Computed values

With PBEsol, we obtain for WCoNi2 (100) (space group I4/mmm) (3.5 Å thick layer) a surface energy of 3.13 J/m².